DFT results

Compound & Case & Functional & Remark & Result \\
\hline
clean W(110) & reaction HfCp(NMe2)3 → C11H22HfN3* + H* (by C-H scission; HfCp(NMe2)3 = (cyclopentadienyl)tris(dimethylamido)hafnium) at a full inhibitor layer of benzenethiol (bound by PhSH → C6H5* + S* + ½ H2; 2.0 per nm²), 1.48 nm² cell, gas at 10 Pa & transition-state theory on r2SCAN+rVV10 & not checked against measurements; a product has no bond to the surface, and might desorb; with estimated vibrations & log10 of the reverse rate constant in s⁻¹ (250 °C) 10.1 \\
amorphous HfO2 with 6.7 OH per nm² & reaction O-H* + Hf(NEtMe)4 → O-Hf(NEtMe)3* + HNEtMe (Hf(NEtMe)4 = tetrakis(ethylmethylamido)hafnium) at a full inhibitor layer of acetylacetone (enol) (bound by Hacac + OH* → C5H7O2* + H2O; 3.3 per nm²), 1.19 nm² cell, gas at 10 Pa & transition-state theory on rev-vdW-DF2//r2SCAN+rVV10 & not checked against measurements; a surface atom is drawn up, over an unknown barrier; an unconfirmed saddle; one patch of a glass that a learned potential made; with estimated vibrations & log10 of the reverse rate constant in s⁻¹ (250 °C) 5.8; log10 of the reaction probability per collision (250 °C) -24.8 \\
clean TiN(100) & reaction [C6H5N]H* + MoCp2H2 → [C6H5N]MoH(C5H5)2* + H2 (MoCp2H2 = bis(cyclopentadienyl)dihydridomolybdenum) at a full inhibitor layer of aniline (bound by aniline → C6H6N* + ½ H2; 4.5 per nm²), less one molecule per cell,, 1.78 nm² cell, gas at 10 Pa & transition-state theory on rev-vdW-DF2//r2SCAN+rVV10 & not checked against measurements; a higher saddle may lie on the way; a spectator ligand has slipped on or left its metal; an unconfirmed saddle; other bonds change too; with estimated vibrations & log10 of the reverse rate constant in s⁻¹ (250 °C) -3.9 \\
clean Mo(110) & reaction MoO2Cl2 → MoO2Cl* + Cl* at a full inhibitor layer of 3-hexyne (bound by hexyne → C6H9* + ½ H2; 3.3 per nm²), less one molecule per cell,, 1.54 nm² cell, gas at 10 Pa & transition-state theory on r2SCAN+rVV10 & not checked against measurements; an unconfirmed saddle; other bonds change too; with estimated vibrations & log10 of the reverse rate constant in s⁻¹ (400 °C) 8.5 \\
clean Ru(0001) & reaction Ru(chd)(CO)3 → C9H7O3Ru* + H* (by C-H scission; Ru(chd)(CO)3 = tricarbonyl(1,3-cyclohexadiene)ruthenium) at a full inhibitor layer of bis(dimethylamino)dimethylsilane (bound by SiMe2(NMe2)2 → SiC6H17N2* + ½ H2; 1.9 per nm²), 1.57 nm² cell, gas at 10 Pa & transition-state theory on r2SCAN+rVV10 & not checked against measurements; an unconfirmed saddle; no path to this product was searched; the inhibitors move aside, over an unknown barrier; with estimated vibrations & log10 of the reverse rate constant in s⁻¹ (250 °C) -16.6 \\